Simulation summary

compound & system & theory & remark & result \\
\hline
amorphous InGaZnO4 of low density (5.53 g/cm³) & O atom (bonded to 1 In, 1 Ga and 2 Zn; 2.81 Å from the defect) at interstitial H (charge -1; as H on metal; nearest metals Zn at 1.6 Å, Zn at 1.7 Å, Zn at 2.5 Å, Zn at 2.9 Å and Zn at 3.1 Å) & LAK on r2SCAN geometries & such values missed their lab check; a learned potential made the glass; usually not the lowest form at this charge; includes a lasting rearrangement of the glass & quadrupole coupling C_Q of ¹⁷O 3.49 MHz \\
amorphous In-Ga oxide (In:Ga = 3:1) & O atom (bonded to 3 In and 1 Ga; 3.70 Å from the defect) at interstitial H (charge -1; as H on metal; nearest metals In at 1.8 Å, In at 1.9 Å, Ga at 2.8 Å, Ga at 3.2 Å and In at 3.5 Å) & LAK on r2SCAN geometries & such values missed their lab check; a learned potential made the glass; usually not the lowest form at this charge & quadrupole coupling C_Q of ¹⁷O 2.73 MHz \\
amorphous multicomponent oxide with In, Ga and Zn cations in a mole ratio of 1:2:1 & O atom (of a hydroxyl; neighbours Ga at 1.85 Å (which has 4 O), Zn at 1.95 Å (4 O); H at 1.008 Å; 1.01 Å from the defect) at interstitial H (charge -1; as a hydroxyl; nearest metals Zn at 2.4 Å, Ga at 2.5 Å, Zn at 2.6 Å, Ga at 2.7 Å and Zn at 2.7 Å) & LAK on r2SCAN geometries & such values missed their lab check; a learned potential made the glass; it may ionize in a larger cell; metals trap two of the electrons, and in HSE06 such forms are almost never as stable as charge +1 & quadrupole coupling C_Q of ¹⁷O 5.22 MHz; field-gradient asymmetry η 0.67 \\
amorphous multicomponent oxide with In, Ga and Zn cations in a mole ratio of 4:2:3 & O atom (bonded to 1 In, 1 Ga and 1 Zn at 1.81 to 2.10 Å), undefected host, quenched structure no. 1 & r²SCAN & such values missed their lab check; a learned potential made the glass & quadrupole coupling C_Q of ¹⁷O 6.65 MHz; field-gradient asymmetry η 0.29 \\